trigonal PtNiCuAl$_3$ in #156, +2.4% [1$\bar{1}$00] uniaxial strain; r2SCAN; λ 0.340; conduction-electron mean free path at 300 K 15.68 nm
La2CuNi2 in Immm; r2SCAN; λ 0.902; conduction-electron mean free path at 300 K 1.922 nm
cubic TiV$_2$Mo in #216; r2SCAN (remark: doubtful); λ 1.877; conduction-electron mean free path at 300 K 1.105 nm
cubic TiTaMoIr in #216; r2SCAN; λ 0.157; conduction-electron mean free path at 300 K 23.27 nm
orthorhombic Ru$_4$Al$_3$Ge in #47; r2SCAN; λ 0.324; conduction-electron mean free path at 300 K 9.919 nm
orthorhombic NbPd$_2$ in #63; r2SCAN; λ 0.669; conduction-electron mean free path at 300 K 3.529 nm
tetragonal ZrMoN in #129, -0.5% [110] uniaxial strain; r2SCAN; λ 0.478; conduction-electron mean free path at 300 K 7.287 nm
monoclinic Zr$_4$CO$_3$ in #10, same cell size and shape as Zr$_4$CN$_3$; PBEsol; λ 0.530; conduction-electron mean free path at 300 K 4.568 nm